DFT (PBEsol) predicts that CaScPt2Ga2 (P-3m1) has a heat of formation of -1.0 eV atom⁻¹.
r2SCAN meta-GGA predicts that Sc3PdPt2Sn3 (P-62m) has a mean atomic volume of 19 Å3/atom.
DFT-LDA gives SrGeTeO6(11-20) (P312) (10.2 Å thick film) an E_vac − E_VBM of 7.1 eV.
HSE06 hybrid DFT gives Zr2RuPd (P4/mmm) a D(E) averaged from about 0.4 eV below to about 0.4 eV above EF of 0.654 states/eV per atom.
PET-OMat-S (machine-learned potential) predicts that MgSc4C2S (P-6m2) has a bulk modulus of 72 GPa.
HSE06 hybrid DFT gives Cs2PdBi2(010) (Cmcm) (15.1 Å thick film) a surface energy of 0.1 J/m².
v2-sregTM predicts that the (11-20) surface of InBiTe2 (R-3m) (4.5 Å film) has an electron affinity of 3.9 eV.
r2SCAN meta-GGA predicts that FePd3 (I4/mmm) has an a of 3.882 Å, a length of lattice vector c of 7.648 Å, a crystal density of 10.81 g/cm³, a mean distance to the closest neighbouring atom of 2.725 Å and a closest atom–atom distance of 2.725 Å.
AM05 gives La8AsP3Se4 (C2) a D(E) averaged from about 0.4 eV below to about 0.4 eV above EF of 0.410 states/eV per atom.
HISS predicts that TaFe(110) (Pm-3m) (4.3 Å thick film) has a D(E) averaged from about 0.2 eV below to about 0.2 eV above EF of 0.378 states/eV per atom, a spin polarization P close to the Fermi level of -37.22 % and a maximum local spin moment of 2.433 Bohr magnetons.
HSE06 hybrid DFT gives SnGe2SeTe2 (Cm) a calculated minimum direct energy gap of 0.446 eV.
r2SCAN+SOC gives Ca2Mg3Au2Ga (Cm) a D(E) averaged from about 0.4 eV below to about 0.4 eV above EF of 0.445 states/eV per atom.
DFT (PBEsol) predicts that the (100) surface of Co2Pd2Ni5 (C2/m) (20.5 Å film) has a surface energy of 2.9 J/m².
HSE06 hybrid DFT predicts that ordered CsCaAs0.25P0.25Sb0.5 (I4mm) has a CBM effective mass of 0.23 m0.
r2SCAN+SOC predicts that TiWMoAl(110) (F-43m) (4.4 Å thick film) has a surface energy of 2.3 J/m².
r2SCAN meta-GGA gives K2CdSn (Cmcm) an a of 10.93 Å, a lattice parameter b of 8.595 Å and a length of lattice vector c of 6.443 Å.
HSE06 hybrid DFT gives a N-on-S substitution (site 3 of 3) in Sc8Se3S4 (C2/m) (on 1 of 8 sublattice sites) a substitution energy E_sub of 0.8 eV.
PBEsol+SOC predicts that an In-on-vanadium substitution in UV2O6 (P-31m) (on 1 of 6 sublattice sites) has a net spin magnetic moment per cell of 9.346 Bohr magnetons, a maximum local spin moment of 1.288 Bohr magnetons and a highest atom-resolved orbital moment mL in absolute value of 1.162 Bohr magnetons.
HSE06 hybrid DFT gives an Ir-on-Co substitution in MoCoGa (F-43m) (on 1 of 8 sublattice sites) (remark: doubtful: the k-points may have missed a band edge, or a crossing of bands) a calculated widest gap in the density of states around EF of 0.268 eV and a calculated energy of the lowest unoccupied state relative to the highest occupied state of 0.268 eV.
r2SCAN meta-GGA predicts that LiMg3Rh4Zn4 (Cm) has an average distance d_avg from Mg to the 14 nearest atoms of 2.843 Å and an average distance d_avg from Li to the 14 nearest atoms of 2.819 Å.
r2SCAN meta-GGA predicts that a B-on-Ga substitution (site 1 of 2) in ZnGa4GeN6 (Cm) (on 1 of 12 sublattice sites) has an a of 5.453 Å, a lattice parameter b of 9.445 Å, a length of lattice vector c of 5.147 Å, an average distance from the dopant site to its 4 nearest neighbors of 1.682 Å and a volumetric strain based on volume per atom of -3.040 %.
r2SCAN meta-GGA gives As substituting for Si in Ir3NiSi2 (P-4m2) (1 in 8) a D(E) averaged from about 0.4 eV below to about 0.4 eV above EF of 0.537 states/eV per atom.
DFT-LDA gives Cu8Al3 (C2/m) a D(E) averaged from about 0.4 eV below to about 0.4 eV above EF of 0.270 states/eV per atom.
r2SCAN meta-GGA predicts that Sc3RhIn3Sn2(10-10) (P-62m) (12.7 Å thick film) has a surface energy of 0.8 J/m².
DFT-LDA gives Mg3RhPt2In3 (P-62m) (remark: doubtful: it includes the strain energy of another functional's geometry) a heat of formation of -0.5 eV atom⁻¹.
DFT-LDA gives a neutral Mn-on-V antisite in V2MnBr6 (C2/m) (27-atom cell, from the pure elements) (remark: not the ground state; doubtful: it includes the strain energy of another functional's geometry) a ΔEf of 0.5 eV.
r2SCAN meta-GGA predicts that TaTi3V4Si4 (I4mm) has a crystal density of 6.147 g/cm³, a mean distance to the closest neighbouring atom of 2.538 Å, an a of 4.986 Å, a length of lattice vector c of 13.92 Å, an average distance d_avg from Ta to the 5 nearest atoms of 2.599 Å and an average distance d_avg from Ti to the 5 nearest atoms of 2.598 Å.
PET-OMat-S (machine-learned potential) predicts that the (100) surface of Mg2YGa4 (C2/c) (8.1 Å film) has a surface energy of 0.9 J/m².
r2SCAN+D3(BJ) gives a Hf-on-Zr substitution (site 3 of 3) in ScZr5N6 (C2/m) (on 1 of 15 sublattice sites) a D(E) averaged from about 0.4 eV below to about 0.4 eV above EF of 0.291 states/eV per atom.
HSE12s gives Co2PdAl3(110) (P4/mmm) (7.9 Å thick film) (remark: doubtful: the cells may be in different spin or electronic states, so their differences needn't come from the stated change) a D(E) averaged from about 0.2 eV below to about 0.2 eV above EF of 0.315 states/eV per atom, a spin polarization P close to the Fermi level of -5.92 % and a maximum local spin moment of 1.927 Bohr magnetons.
r2SCAN meta-GGA gives a neutral missing Si atom in Y8Si3Te3Se (R-3m) (calculated in a cell of 30 atoms) a D(E) averaged from about 0.4 eV below to about 0.4 eV above EF of 0.445 states/eV per atom.
DFT-LDA gives Ti8ZnSb2 (C2/m) a calculated VBM–CBM gap of 0.0 eV.